DFT results

1. amorphous indium-zinc oxide (2:1 In:Zn), In atom (neighbours O at 2.12, 2.13, 2.13 and 2.16 Å; H at 1.78 Å; nearest metal Zn at 3.03 Å; 1.78 Å from the defect) at an O vacancy holding one H (charge -1; as H on metal; the missing O was bonded to 3 In; nearest metals In at 1.9 Å, In at 2.0 Å, In at 2.7 Å, Zn at 3.0 Å and Zn at 3.1 Å): LAK on r2SCAN geometries (remark: such values missed their lab check, which had only other elements; a learned potential made the glass; it may ionize in a larger cell; metals trap two of the electrons, and in HSE06 such forms are almost never as stable as charge +1) quadrupole coupling constant C_Q of ¹¹⁵In -154 MHz, asymmetry ηQ of the quadrupole coupling tensor 0.65
2. In-Ga-Zn oxide (amorphous, 10:1:1 metal atomic ratio), In atom (with a share of the trapped electrons; neighbours O at 2.19, 2.23, 2.27 and 2.29 Å; nearest metal In at 3.10 Å; 3.23 Å from the defect) at interstitial H (charge -1; as a hydroxyl; nearest metals In at 2.7 Å, In at 2.8 Å, Zn at 2.9 Å, In at 3.2 Å and In at 3.3 Å): r2SCAN (remark: such values missed their lab check, which had only other elements; a learned potential made the glass; it may ionize in a larger cell; metals trap two of the electrons, and in HSE06 such forms are almost never as stable as charge +1) quadrupole coupling constant C_Q of ¹¹⁵In 265 MHz, asymmetry ηQ of the quadrupole coupling tensor 0.60
3. amorphous In-Zn oxide (In:Zn = 1:3), In atom (neighbours O at 2.08, 2.09, 2.17, 2.26, 2.28 and 2.28 Å; nearest metal Zn at 3.01 Å; 2.67 Å from the defect) at interstitial H (charge +1; as a hydroxyl; nearest metals Zn at 2.4 Å, Zn at 2.5 Å, In at 2.6 Å, In at 2.7 Å and In at 2.7 Å): r2SCAN (remark: such values missed their lab check, which had only other elements; a learned potential made the glass) quadrupole coupling constant C_Q of ¹¹⁵In -226 MHz, asymmetry ηQ of the quadrupole coupling tensor 0.31
4. amorphous indium-zinc oxide (1:1 In:Zn), In atom (bonded to 6 O at 2.10 to 2.39 Å), defect-free, quenched sample 6: r2SCAN (remark: such values missed their lab check, which had only other elements; a learned potential made the glass; the sign means little, as η is near 1) quadrupole coupling constant C_Q of ¹¹⁵In -173 MHz, asymmetry ηQ of the quadrupole coupling tensor 0.99
5. amorphous indium-gallium oxide (2:1 In:Ga), In atom (bonded to 5 O; to 6 O without the defect; 3.35 Å from the defect) at an O vacancy holding one H (charge -1; as H on metal; the missing O was bonded to 2 In and 1 Ga; nearest metals Ga at 1.5 Å, In at 2.0 Å, In at 2.6 Å, In at 3.2 Å and Ga at 3.2 Å): HSE06 on r2SCAN geometries (remark: such values missed their lab check, which had only other elements; a learned potential made the glass; it may ionize in a larger cell; metals trap two of the electrons, and in HSE06 such forms are almost never as stable as charge +1) quadrupole coupling constant C_Q of ¹¹⁵In 373 MHz
6. amorphous In-Ga-Zn oxide (In:Ga:Zn = 1:1:4), In atom (bonded to 5 O; to 4 O without the defect; 3.39 Å from the defect) at an O vacancy (charge +2; the missing O was bonded to 1 In and 2 Zn; nearest metals Zn at 1.9 Å, Zn at 2.2 Å, Zn at 2.6 Å, In at 3.0 Å and In at 3.4 Å): LAK on r2SCAN geometries (remark: such values missed their lab check, which had only other elements; a learned potential made the glass) quadrupole coupling constant C_Q of ¹¹⁵In 263 MHz
7. a-In2O3, In atom (with a share of the trapped electrons; neighbours O at 2.06, 2.14, 2.15, 2.24 and 2.28 Å; nearest metal In at 3.04 Å; 2.02 Å from the defect) at an O vacancy (charge 0; the missing O was bonded to 4 In; nearest metals In at 1.9 Å, In at 2.0 Å, In at 2.4 Å, In at 2.5 Å and In at 3.6 Å): HSE06 on r2SCAN geometries (remark: such values missed their lab check, which had only other elements; a learned potential made the glass; it may ionize in a larger cell) quadrupole coupling constant C_Q of ¹¹⁵In -181 MHz, asymmetry ηQ of the quadrupole coupling tensor 0.51
8. In-Ga-Zn oxide (amorphous, 2:3:1 metal atomic ratio), In atom (bonded to 5 O at 2.05 to 2.23 Å), defect-free, quenched sample 8: HSE06 on r2SCAN geometries (remark: such values missed their lab check, which had only other elements; a learned potential made the glass) quadrupole coupling constant C_Q of ¹¹⁵In 352 MHz
9. amorphous indium-gallium oxide (1:2 In:Ga), In atom (bonded to 6 O at 2.05 to 2.28 Å), defect-free, quenched sample 7: r2SCAN (remark: such values missed their lab check, which had only other elements; a learned potential made the glass) quadrupole coupling constant C_Q of ¹¹⁵In -218 MHz, asymmetry ηQ of the quadrupole coupling tensor 0.77
10. In-Ga-Zn oxide (amorphous, 1:3:6 metal atomic ratio), In atom (bonded to 5 O; 2.97 Å from the defect) at interstitial H (charge +1; as a hydroxyl; nearest metals Ga at 2.5 Å, Zn at 2.6 Å, In at 3.0 Å, Zn at 3.0 Å and Zn at 3.1 Å): HSE06 on r2SCAN geometries (remark: such values missed their lab check, which had only other elements; a learned potential made the glass) quadrupole coupling constant C_Q of ¹¹⁵In 486 MHz
11. In-Ga-Zn oxide (amorphous, 3:1:1 metal atomic ratio), In atom (bonded to 6 O at 2.07 to 2.35 Å) (the higher in coupling of 2 such), defect-free, quenched sample 7: r2SCAN (remark: such values missed their lab check, which had only other elements; a learned potential made the glass; the sign means little, as η is near 1) quadrupole coupling constant C_Q of ¹¹⁵In 203 MHz, asymmetry ηQ of the quadrupole coupling tensor 0.96
12. amorphous In-Ga-Zn oxide (In:Ga:Zn = 5:1:3), In atom (bonded to 6 O; to 7 O without the defect; 2.59 Å from the defect) at interstitial H (charge -1; as a hydroxyl; nearest metals In at 2.5 Å, In at 2.6 Å, In at 2.6 Å, Ga at 2.7 Å and Zn at 3.0 Å): r2SCAN (remark: such values missed their lab check, which had only other elements; a learned potential made the glass; it may ionize in a larger cell; metals trap two of the electrons, and in HSE06 such forms are almost never as stable as charge +1) quadrupole coupling constant C_Q of ¹¹⁵In 164 MHz, asymmetry ηQ of the quadrupole coupling tensor 0.71